DFT results

Compound, Symmetry, Case, Functional, Remark, Result
TaMo₃, "P1̄, no. 2", -, r2SCAN+SOC, -, mean density of states in a window of roughly ±0.4 eV centred on E_F 0.464 states/eV per atom
EuHgPb, "P6₃mc, no. 186", -, HSEsol, -, spin polarisation in the vicinity of the Fermi level 35.12 %; largest local magnetic moment (spin contribution) 6.988 μB
Pd₃S, "Cmcm, no. 63", "Te substitutional on S (Te_S), 25% Te substitution", DFT (PBEsol), -, mean density of states in a window of roughly ±0.4 eV centred on E_F 0.593 states/eV per atom
SrMgZnGe₂, "I4̄m2, no. 119", "neutral Ge-on-Zn antisite defect (Ge_Zn), relative to the pure elements, supercell of 25 atoms", DFT (PBEsol), -, formation enthalpy 0.6 eV
Nb3Rh7, P-1, "neutral Nb-on-Rh antisite (site 1 of 4), 30-atom cell, Nb-rich", DFT-LDA, doubtful: it includes the strain energy of another functional's geometry, formation enthalpy 0.1 eV
(001)-oriented Pt₄AuSn surface, "P2₁/m, no. 11", thickness t = 6.9 Å, r2SCAN+SOC, doubtful: it includes the strain energy of another functional's geometry, surface energy 1.1 J m⁻²
BaAu3Bi3, P63/m, "(0001) surface, 4.8 Å film", r2SCAN meta-GGA, -, work function 2.7 eV
RuIrCu2Al8, C222, "Ga substituting for Al (next to 11 Al, 2 Cu, 1 Ir and 1 Ru), 1 in 24", HSE06 hybrid DFT, -, energy of substitution 0.3 eV
Ba4GeTeI2, P2/m, "N substituting for Ge, 1 in 4", HSE06 hybrid DFT, doubtful: it includes the strain energy of another functional's geometry, energy of substitution 1.0 eV
LaRuIn₄, "Pmma, no. 51", -, DFT (PBEsol), -, enthalpy of formation -0.4 eV/atom
(001)-oriented Ti₄In₂C surface, "I4₁/amd, no. 141", thickness t = 6.4 Å, r2SCAN+rVV10, -, work function 4.1 eV
MgSnN₂ (magnesium tin nitride), "Pna2₁, no. 33", "(100) surface plane, thickness t = 5.9 Å", DFT-LDA, -, ionization energy 5.0 eV